Computed values

Pb substituting for Bi in UBi2O6 [P-3m1] (1 in 8) was studied in hybrid DFT (HSE06) (remark: doubtful: it includes the strain energy of another functional's geometry), where its substitution energy equals 1.30 eV.